formula & space group & theory & result \\
\hline
Y3InO6 & Ia-3 & r2SCAN & hole mass in the heaviest direction 9.00 mₑ; holes' distance to the next band at their edge 0.11 eV; electrons' least distance to the next band, among the states near their edge 2.20 eV; holes' least distance to the next band, among the states near their edge 0.00 eV; distance from the electrons' edge to the other spin's 0.00 eV; distance from the holes' edge to the other spin's 0.00 eV \\
RbFeZnAs$_{2}$ & I-4m2, #119 & r2SCAN & hole mass in the heaviest direction 0.62 mₑ; holes' distance to the next band at their edge 0.95 eV; electrons' least distance to the next band, among the states near their edge 0.17 eV; holes' least distance to the next band, among the states near their edge 0.84 eV \\